DFT results

With DFT-HSE06, we obtain for Ge on Al's site next to Hf on Al's site in α-Al2O3 (R-3c) (charge -1, spin 1/2, about C3 symmetry, nucleus: O with 4 Al at 1.86 to 1.98 Å, 3.02 Å from the atom with the most spin, mean of 3 alike) a local p-channel spin population (PAW-sphere projection) of 0.010 electrons. With DFT-HSE06, we obtain for Mg on Hf's site next to Zr on Hf's site in monoclinic HfO2 (P21/c) (charge -1, spin 1/2, about C1 symmetry, nucleus: O with 2 Hf at 2.16 to 2.23 Å and 1 Mg at 2.17 Å, with the most spin) (remark: this charge is never the stable one) a local p-channel spin population (PAW-sphere projection) of 0.684 electrons.